First-principles data

ThCu2Sn2 (space group P4/nmm) by r2SCAN → V/N 21 Å³/atom
NiInF6 (space group P-1), element: Li by r²SCAN+U → average Li intercalation voltage 5.91 V, theoretical specific capacity for lithium insertion 91 mAh/g